Simulation summary

compound, case, functional, remark, "lg(kf/s⁻¹) at 200 °C, site-normalised, unit coverages", "lg(kf/s⁻¹) at 300 °C, site-normalised, unit coverages", "lg(kf/s⁻¹) at 400 °C, site-normalised, unit coverages", "300 °C reverse rate constant per site at unit coverages, log10(k/s⁻¹)"
step in which adsorbed CHCCHCHCC and adsorbed O react to give adsorbed CCCHCHCC and adsorbed OH on Mo(111), -, harmonic transition-state theory on r²SCAN+rVV10//rev-vdW-DF2, the same calculation in rev-vdW-DF2 missed its lab check on barriers, 0.2, 2.4, 4.0, 5.2
reaction Ru(Me-amd)2(CO)2* + O* → Ru(CH3NC(CH3)NCH2)(Me-amd)(CO)2* + OH* on Ru(10-11), "Me-amd: N,N'-dimethylacetamidinate", harmonic transition-state theory on RPBE//rev-vdW-DF2, "a lower path, on which other bonds change too, may exist", -2.4, 0.1, 1.9, 3.6